First-principles data

Crystal, Space group, System, Method, Remark, Ionization potential [eV]
BiSb3Se4Te2, "Cm, no. 8", "2D sheet, 3 monolayers", rVV10, doubtful, 5.43